Simulation summary

formula	system	theory	remark	result
an O vacancy near the interface of amorphous HfO2 on amorphous InGa3Zn2O8	1.4 Å into the amorphous InGa3Zn2O8 from interface 1, at a site bonded to 2 Ga + 1 Hf, Fermi level at the VBM of amorphous InGa3Zn2O8, against O2 molecules	HSE06	one site in one model; includes a wider rearrangement of the stack; not checked against measurements	ΔE_f, charge state +1 0.44 eV
Se vacancy near the interface of h-BN on monolayer WSe2	1.6 Å into the monolayer WSe2 from interface 2, at a site bonded to 3 W, Fermi level at the VBM of monolayer WSe2, against trigonal Se	HSE06+D3(BJ)	one site in one model; includes a wider rearrangement of the stack; not converged with the cell's size; not checked against measurements	ΔE_f, charge state -2 6.86 eV
amorphous indium zinc oxide (In:Zn = 1:1 in atomic ratio) with interstitial oxygen	at a site where it rests at charge 0 as a peroxide ion, with O bonded to Zn at 2.08 Å, In at 2.18 Å, and O bonded to Zn at 1.96 Å, In at 2.19 Å, Zn at 2.36 Å, Fermi level at the conduction band minimum, against ½O2	HSE06	a learned potential made the glass; not checked against measurements, and a related check on crystals missed; a single hole may be bound too weakly; one site in one model	ΔE_f (charge -1) 0.81 eV
CH3C(O)CHC(CH2)O* on Ru(10-15)	-	optB88-vdW//rev-vdW-DF2	the same calculation in rev-vdW-DF2 missed its lab check	formation energy taking CH4(g), H2O(g) and H2(g) as reference states 3.12 eV
one N atom replacing one O atom in amorphous In-Ga-Zn oxide (In:Ga:Zn atomic ratio 4:1:1)	fourfold O site in the pristine host with Ga at 1.98 Å and In at 2.11, 2.23 and 2.43 Å, E_F = E_C, ½N2 and ½O2 as references	DD-PBE0	a learned potential made the glass; not checked against measurements, and a related check on crystals missed; a single hole may be bound too weakly; one site in one model	ΔE_f (charge 0) 5.13 eV
hydrogen interstitial in melt-quenched amorphous InGaZnO4 (270 K/ps)	mean over sites, Fermi level at the conduction band minimum, against ½H2	r2SCAN	a learned potential made the glass; not checked against measurements	ΔE_f (charge +1) -0.88 eV; E_f (q = -1, hydride only at q = -1) 1.03 eV
one N atom replacing one O atom in amorphous In-Ga-Zn oxide (In:Ga:Zn atomic ratio 3:1:2)	nearest neighbors of the original O atom: Ga (1.88 Å), Zn (1.98 Å), In (2.11 Å), In (2.27 Å), E_F = E_C, vs. ½N2 and ½O2	HSE06	a learned potential made the glass; not checked against measurements, and a related check on crystals missed; one site in one model; may include the glass's own relaxation	ΔE_f (charge +1) 5.25 eV; ΔE_f (charge -1) 3.44 eV
IrF2* on Ir(211)	-	r2SCAN+rVV10//rev-vdW-DF2	the same calculation in rev-vdW-DF2 missed its lab check; some starts fell apart, so it may be short-lived	formation energy referenced to solid Ir and gas-phase HF and H2 -0.10 eV
adsorbed CH2OH on Si-terminated NbSi2(10-12)	-	rev-vdW-DF2	this method missed its lab check	formation energy taking CH4(g), H2O(g) and H2(g) as reference states 0.64 eV
one F atom replacing one O atom in amorphous In-Ga-Zn oxide (In:Ga:Zn atomic ratio 1:4:1)	site bonds in the undoped host: Ga–O 1.91 Å, Zn–O 1.92 Å, In–O 2.44 Å, E_F = E_VBM + E_g, atomic references ½F2 and ½O2	r2SCAN	a learned potential made the glass; not checked against measurements; one site in one model	ΔE_f (charge +1) -1.12 eV; ΔE_f (charge -1) 0.19 eV
an O vacancy near the interface of amorphous HfO2 on amorphous In3GaZn2O8	0.4 Å into the amorphous HfO2 from interface 1, at a site bonded to 2 Hf + 1 In + 1 Zn, Fermi level at the VBM of amorphous In3GaZn2O8, against O2 molecules	r2SCAN	one site in one model; not checked against measurements	ΔE_f, charge state +1 3.24 eV; ΔE_f, charge state 0 4.13 eV
Mo(HBr)(NH2) on β-Mo2N(001) with both Mo and N atoms in the terminating layer	-	RPBE//rev-vdW-DF2	the same calculation in rev-vdW-DF2 missed its lab check	reaction energy to form it from solid molybdenum and gaseous HBr, NH3 and H2 0.81 eV